Computed values

Formula & Symmetry & Theory & Bulk modulus [GPa] \\
\hline
hexagonal MgFe₂ & P6₃/mmc, No. 194 & DFT (PBEsol) & 51 \\